AgSbSe (space group Pnma, orthorhombic) / r2SCAN meta-GGA / incompressibility 43 GPa
SnPtTe (space group P2<sub>1</sub>3, cubic) / r2SCAN meta-GGA / incompressibility 107 GPa
Fe<sub>5</sub>SiO<sub>8</sub> (space group R3m, rhombohedral) / r²SCAN+U / incompressibility 184 GPa
BaCu2GeS4 (space group P3121) / r2SCAN meta-GGA / incompressibility 63 GPa
Ga<sub>3</sub>Zn<sub>3</sub>Sc<sub>2</sub> (space group Pmmm, orthorhombic) / r2SCAN meta-GGA / incompressibility 89 GPa
CuBa<sub>2</sub>TeO<sub>6</sub> (space group I4/mmm, tetragonal) / r²SCAN+U / incompressibility 121 GPa
Bi<sub>2</sub>TmO<sub>4</sub>Cl (space group P4/mmm, tetragonal) / r²SCAN+rVV10 / incompressibility 86 GPa
ZrY<sub>3</sub>O (space group Pm-3m, cubic) / r2SCAN meta-GGA / incompressibility 71 GPa